Calculated properties

1. P21/c Hf0.5Zr0.5O2 co-doped with 3.12% Al and 3.12% Ga on the cation sublattice, charge-compensated by vacancies on 1.56% of O sites, cell and ions relaxed to zero stress, single Hf15Zr15AlGaO63 SQS cell: PBEsol (remark: not checked against measurements) one third of the trace of the optical dielectric tensor 5.03